{"formula": "MgRh6Ir", "sg": "Fm-3m", "xc": "r2SCAN", "formation energy per atom [eV atom⁻¹]": -0.18}
{"formula": "Cs2RbSr2Br7", "sg": "I4/mmm", "xc": "r²SCAN+rVV10", "average Bader volume of Cs [Å^3]": 42.8, "average Bader volume of Rb [Å^3]": 35.3, "average Bader volume of Sr [Å^3]": 18.3, "average Bader volume of Br [Å^3]": 46.6}